Computed values

We ran HSE06 on r2SCAN geometries on an O atom (bonded to 2 In and 2 Ga; 2.54 Å from the defect) at interstitial H (charge -1; as a hydroxyl; nearest metals Zn at 2.4 Å, Ga at 2.5 Å, In at 2.7 Å, In at 2.7 Å and In at 2.7 Å) in amorphous oxide with a metal composition of In:Ga:Zn = 2:1:3 (remark: such values missed their lab check; a learned potential made the glass; metals trap two of the electrons, and in HSE06 such forms are almost never as stable as charge +1; includes a lasting rearrangement of the glass) and found that its NQCC C_Q for ¹⁷O is 1.87 MHz.
When NbO(OH)2–NHNbO(OH)2 in aqueous solution (before any attack on the bond shown by the dash) is calculated with B3LYP-D4/C-PCM, the length of the Nb–N bond to the leaving group is 2.009 angstrom.
We ran DFT-r2SCAN on Os incorporated on the Al sublattice in alpha-Al2O3 (space group R-3c, no. 167) (net spin 1 μB at charge -2 and 0 μB at charge -3) (remark: one charge is never the lowest (negative U); the carrier changes its orbital on the way; one vibration describes it poorly; from an extrapolated curve; such barriers missed their lab check, and real ones can be far lower) and found that its Marcus barrier for electron capture in charge state -2 is 0.29 eV and its Marcus barrier height for hole trapping at the defect with charge -3 is 1.11 eV.
We ran HSE06 on r2SCAN+rVV10 geometries on a free-standing (110) film of 6 cation layers cut from tetragonal (P42/nmc) ZrO2 (indexed on a 3.6 × 3.6 × 5.2 Å cell, with 1 NH3 taken up on each face per 26 Å² cell) (remark: this method missed its lab check; it may have no barrier to the lower form; sensitive to the arrangement of H; only metastable; the k-mesh can miss a band edge) and found that its ionization energy from the bulk VBM at the surface with the higher vacuum level is 7.44 eV and its ionisation energy from the bulk band edge (face with the lower vacuum level) is 7.38 eV.
When GaN (wurtzite), Sr content 25% and Sn content 25% of cation sites (stress-free, one quasi-random Ga24Sr12Sn12N48 cell) is calculated with DFT-HSE06 (remark: the same calculation in r2SCAN+rVV10 missed its lab check), the in-plane optical dielectric constant (perpendicular to c) is 5.88 and the high-frequency relative permittivity ε∞ along c is 5.99.
When a surface Ru atom (bonded to 9 Ru, and to N of the adsorbate; 1.1 Å below the adsorbate-free surface's top heavy atom) beside intact adsorbed pyridine on Ru(0001) surface with a 1/4 ML p(2×2) oxygen adlayer in hcp hollow sites (coverage 0.99 per nm²) is calculated with r2SCAN+rVV10, the shortest Ru–Ru bond is 2.62 angstrom, the length of the longest ruthenium–ruthenium bond is 2.72 angstrom and the r(Ru_surf–N_ads) is 2.21 angstrom.
When an isolated neutral Ne–Tl atom pair (lowest electronic state found, spin-unrestricted) is calculated with scalar-relativistic r2SCAN, the S² expectation value at an internuclear distance of 0.25 Å is 3.76, the S² expectation value at an internuclear distance of 0.3 Å is 3.76, the S² expectation value at an internuclear distance of 0.35 Å is 3.76, the S² expectation value at an internuclear distance of 0.4 Å is 3.76, the S² expectation value at an internuclear distance of 0.45 Å is 3.76 and the S² expectation value at an internuclear distance of 0.5 Å is 3.76.
When an O vacancy in amorphous In-Zn oxide (In:Zn = 1:5) is calculated with DFT-HSE06 (remark: a learned potential made the glass; not checked against measurements), the std. dev. over samples of the long-range hopping barrier from the deepest site, charge +2 is 0.25 eV.
We ran DFT-PBEsol on θ-TaN (r2SCAN structure) (remark: its Fermi surface is small, so slight doping could change this greatly) and found that its ρ₀λ product along a (constant mean free path approximation) is 156 ×10⁻¹⁶ Ω m², its c-axis ρ₀λ figure of merit in the constant-mean-free-path approximation is 272 ×10⁻¹⁶ Ω m² and its constant-mean-free-path ρλ (harmonic mean over the three principal axes) is 182 ×10⁻¹⁶ Ω m².
We ran ωB97X-D3(BJ) on the product complex of the gas-phase protolysis Ir(acac)3 + HCl → Ir(acac)2Cl + Hacac (singlet; Hacac: acetylacetone (enol), acac: acetylacetonate) and found that its H–O distance (bond formed in the reaction) is 0.99 angstrom and its hydrogen-oxygen bond order from Mayer analysis for the bond that the reaction forms is 0.90.
We ran rev-vdW-DF2 on the sublimation reaction 1/4 Nb4F20(s) = NbF5(g) (molecular crystal, space group C2/m, 1 formula unit per primitive cell) (remark: this method missed its lab check on differences between like compounds) and found that its ΔZPE of sublimation is -2.9 kJ/mol.
When GaN (space group P63mc, no. 186) (wurtzite structure, in tension along [2-1-10], other stresses relaxed) is calculated with DFT-r2SCAN, the elastic strain energy per atom under a tensile strain of 15% is 185.8 meV per atom, the elastic strain energy per atom under a tensile strain of 17.5% is 240.7 meV per atom, the elastic strain energy per atom under a tensile strain of 20% is 298.5 meV per atom, the elastic strain energy per atom under a tensile strain of 22.5% is 358.2 meV per atom, the elastic strain energy per atom under a tensile strain of 25% is 418.1 meV per atom and the elastic strain energy per atom under a tensile strain of 26.4% is 450.7 meV per atom.
We ran ωB97M-V/SMD//B3LYP-D4 on the silicon nitride wet-etch step in which aqueous HF with H3PO4 breaks the Si-N bond of the model cluster Si(NHSiH3)2(OH)-NHSiH3 (3 further explicit waters, etchant at 1 mol/L, its parts already together, associative path) (remark: this method missed its lab check) and found that its electronic energy of INT3 (adduct) relative to the separated reactants is -128.7 kJ/mol, its ΔEel for separated reactants → Int4 (adduct) is -116.1 kJ/mol, its TS4 electronic energy relative to infinitely separated reactants (Si-O bond scission) is -64.3 kJ/mol, its ΔEel(INT5, adduct) vs. separated reactants is -100.5 kJ/mol, its electronic energy of the sixth intermediate relative to the separated reactants (adduct) is -101.1 kJ/mol and its ΔE_elec of TS5 (Si-N bond rupture) relative to infinitely separated reactants is -73.9 kJ/mol.
When an O atom (of a hydroxyl; neighbours In at 2.14 Å (which has 6 O), In at 2.17 Å (5 O); H at 0.967 Å; 0.97 Å from the defect) at interstitial H (charge +1; as a hydroxyl; nearest metals In at 2.6 Å, In at 2.7 Å, Ga at 3.0 Å, Ga at 3.1 Å and Zn at 3.1 Å) in InGaZnO4 in a low-density amorphous state at 5.24 g/cm³ (1 eV broadening, energy scale calibrated to ZnO's measured peak) is calculated with r2SCAN with a full core hole (remark: not checked against measurements; a learned potential made the glass), the O K-edge absorption intensity at the top of peak 1 of 3 (as a cross section) is 1.30 Mb, the O K-edge XAS intensity at the top of peak 2 of 3 (as a cross section) is 0.89 Mb and the oxygen K-edge X-ray absorption cross section at peak 3 of 3 is 0.40 Mb.
We ran DFT-r2SCAN on polar orthorhombic Hf0.5Zr0.5O2 (space group 29) with cation-site Ba at 6.25% and compensating O vacancies on 3.12% of the O sublattice ((001) film at +2% biaxial strain, one quasi-random Hf15Zr15Ba2O62 cell, single domain, axis 1 the long one and 3 along the polarization as counted from fluorite) (remark: not checked against measurements) and found that its piezoelectric stress constant e33 is -2.19 C/m2, its piezoelectric stress constant e31 is -3.67 C/m2, its piezoelectric stress constant e32 is -2.79 C/m2, its piezoelectric stress constant e15 is -0.82 C/m2 and its piezoelectric stress constant e24 is 0.11 C/m2.
When the reaction OH* + aniline → NHPh* + H2O (surface group's replacement) on hydroxylated β-Ga2O3 substrate, (010) face, OH site density 5.8 nm^-2 (terminal) and 5.8 nm^-2 (bridging) (1.37 nm² cell) is calculated with r2SCAN+rVV10, the ZPE contribution to the surface reaction barrier Ea, referenced to the adsorbed reactant is -0.15 eV, the ZPE correction to the transition state energy, referenced to the separated reactants is -0.09 eV, the change in zero-point energy on adsorption, before reaction is 0.06 eV and the zero-point vibrational energy (ZPVE) correction to the reaction energy between separated reactants and separated products is -0.10 eV.
When the aqueous species Pt(C3H4N2)(H2O)3²⁺ (square planar, singlet, ligand bound by 1 ring N, protonated at ring N; ligand, in any protonation state: pyrazole) is calculated with B3LYP-D4/C-PCM with no outer waters, the O–H distance for the bond involving the most positive hydrogen atom is 0.976 angstrom, the zero-point vibrational energy is 397.6 kJ/mol and the ligancy of Pt is 4.
We ran PBE0-D3(BJ) on gaseous SH and found that its S-H bond length (central atom to ligand) is 1.345 angstrom, its IAO net atomic charge on the central sulfur atom is -0.14 e and its Bader partial charge on the S centre is 0.03 e.
We ran transition-state theory on optB88-vdW//r2SCAN+rVV10 on the reaction Hf(OtBu)4 → C16H35HfO4* + H* (by C-H scission; Hf(OtBu)4 = tetrakis(tert-butoxo)hafnium) at a full inhibitor layer of trimethoxy(propyl)silane (bound by Si(nPr)(OMe)3 → SiC5H13O2* + CH2O* + ½ H2; 2.0 per nm²), less one molecule per cell, on bare W(110) (1.48 nm² cell, gas at 10 Pa) (remark: not checked against measurements; assumes that the H is carried off; the reference layer relaxed to a lower form; with estimated vibrations) and found that its log10(r_net / s⁻¹) per site at 150 °C, competing reactions neglected is 3.3, its log10(r_net / s⁻¹) per site at 250 °C, competing reactions neglected is 2.2 and its log10(r_net / s⁻¹) per site at 350 °C, competing reactions neglected is 0.7.
When SiI3OC(CH3)(CHC(CH3)(O))(a) fragmentation to acac(a) + SiI3(a) on (011)-oriented, Si-terminated RhSi (MnP type, axes chosen so that b < a < c) (acac: acetylacetonate) is calculated with rev-vdW-DF2 (remark: this method missed its lab check; a lower, chelated state may have been missed; only an estimate, as no saddle converged; a reactant or product has no intact minimum; further bonds break past the saddle), the intrinsic activation energy of the surface step, from the adsorbed reactant is 0.65 eV.
When the elementary step AlHI* → AlI* + H* at the Al/Sc-terminated (111) surface of Al3Sc is calculated with rev-vdW-DF2 (remark: this method puts whole depositions too far uphill), the ΔE_rxn (species adsorbed separately) is -0.14 eV.
We ran B2GP-PLYP-D3(BJ)//ωB97X-D3(BJ) on the gas-phase dissociative ionization e⁻ + SnMe2(tBu) → SnMe2 + tBu⁺ + 2 e⁻ (remark: not checked against measurements) and found that its Eth (thermochemical, 0 K) is 7.99 eV.
We ran rev-vdW-DF2//r2SCAN+rVV10 on the removal of one surface atom as SF4(g) on monolayer MoS2, after adsorbing 2.9 F per nm² (1.40 nm² cell) (remark: not checked against measurements; a rebuilt layer, which a real surface needn't reach; an upper bound; its electronic state is in doubt) and found that its removal energy of the most easily removed site found, with surface species providing any ligands is 7.84 eV.
We ran DFT-r2SCAN on Pd incorporated on the Si sublattice in α-quartz SiO2 (space group P3221, no. 154) (net spin 1 μB at charge +1 and 2 μB at charge 0) (remark: the spin is unsure; a lower state was found; such values missed their lab check) and found that its accepting-mode phonon energy ħΩ for charge state +1, along the +1/0 configuration coordinate is 19 meV, its energy released on relaxing charge state 0 from the equilibrium geometry of charge state +1 to its own is 1.03 eV, its mean number of phonons emitted (Huang–Rhys factor) on relaxing in charge state 0 from the charge +1 geometry is 30, its accepting-mode phonon energy ħΩ for charge state 0, along the +1/0 configuration coordinate is 26 meV and its luminescence band width at 0 K for capture of an electron by the defect with charge +1 is 0.57 eV.